Calculated properties

Task: estimate the r2SCAN ΔSCF on r2SCAN+rVV10 geometries result for an N atom (in C11H24HfN3, which has no bond to the surface; bonded to H, 2 C and Hf; donating 2 H bonds to O) of reacted HfCp(NMe2)3 (turned into C11H24HfN3 (with H from the slab, with no bond to the surface)) on TiN(111) with a complete O monolayer at the would-be N positions and 1/3 ML of H bound to O (at a coverage of 0.62/nm²) (remark: its lab check passed, but had no case like this; an idealized termination; other products may be lower).
Answer: ΔBE_initial(N 1s) vs. substrate peak 2.26 eV

Q: What does r2SCAN ΔSCF on r2SCAN+rVV10 geometries give for an N atom (in C2H7NOSb; bonded to 2 C and Sb; accepting an H bond from O) of the adsorbed product of the step O-Sb(NMe2)2* + H2O → O-Sb(NMe2)(OH)* + HNMe2 (earlier: Sb(NMe2)3 binds at O-H and loses NMe2 as HNMe2) on SiO<sub>2</sub>(101) (α-cristobalite, single SiOH: 4.9 nm⁻²) (at a coverage of 0.61/nm²) (remark: not checked against measurements; the product may have lower forms)?
A: The initial-state part of the N 1s shift (relative to N bonded to 2 C and Sb in gaseous Sb(NMe2)3) is 1.69 eV.

Q: What does r2SCAN ΔSCF on r2SCAN+rVV10 geometries give for an N atom (in C6H19N3OTa; bonded to 2 C and Ta; accepting an H bond from O; one of 2 alike) of the adsorbed product of the step O-Ta(NMe2)4* + H2O → O-Ta(NMe2)3(OH)* + HNMe2 (earlier: Ta(NMe2)5 binds at O-H and loses NMe2 as HNMe2) on hexagonal La<sub>2</sub>O<sub>3</sub>(0001) hydroxylated to 10.0 OH groups/nm² (at a coverage of 0.83/nm²) (remark: not checked against measurements; one of several forms of this termination; the surface is metastable, as it has a lower form; the product may have lower forms)?
A: The initial state contribution to the N 1s XPS shift relative to N bonded to 2 C and Ta in Ta(NMe2)5 vapour, mean of 5 such atoms is -0.76 eV.

Task: estimate the r2SCAN ΔSCF on r2SCAN+rVV10 geometries result for a surface N atom (bonded to 2 Si, and to C of the adsorbate; 0.3 Å below the adsorbate-free surface's top heavy atom) beside reacted CHF3 (split into CHF (on N) and 2 × F (on Si)) on clean (0001) surface of β-Si<sub>3</sub>N<sub>4</sub> (at a coverage of 0.67/nm²) (remark: its lab check passed, but had no case like this; the surface is metastable, as it has a lower form; other products may be lower).
Answer: ΔBE_initial(N 1s) vs. substrate peak 2.50 eV

Q: What does PBEsol ΔSCF on HSE06 geometries give for an N atom (bonded to 1 Al at 1.90 Å and 3 Ga at 1.95 to 2.00 Å; 3.1 Å from the defect's centre; 1.6 Å into the Al0.25Ga0.75N from the interface at the N face (000-1) of GaN) at an N vacancy (charge 0; spin moment 1 μB; 1.6 Å into the Al0.25Ga0.75N from the interface at the N face (000-1) of GaN) in a stack of epitaxial Al<sub>0.25</sub>Ga<sub>0.75</sub>N on GaN(0001) with no misfit strain relaxation (remark: atoms' shifts narrowly missed their lab check; one small model of the interface; the alloy is an ordered stand-in; includes this model's interface dipole)?
A: The ΔE<sub>init</sub>(N 1s) relative to the mean binding energy inside defect-free GaN is -0.12 eV and the N 1s CLS, final-state term (zero at the mean line inside defect-free GaN) is -0.02 eV.

Task: estimate the r2SCAN ΔSCF on r2SCAN+rVV10 geometries result for an N atom (in C4H12N2Ti; bonded to 2 C and Ti; one of 2 alike) of the adsorbed product of the step Ti(NMe2)3* → Ti(NMe2)2* + NMe2* (earlier: Ti(NMe2)4 dissociates at its bond to NMe2) on bare Cu(111) (coverage 1.14 per nm²) (remark: not checked against measurements; the product may have lower forms).
Answer: initial-state part of the N 1s shift (relative to N bonded to 2 C and Ti in gaseous Ti(NMe2)4, after adding the adsorbate-free surface's work function) 2.18 eV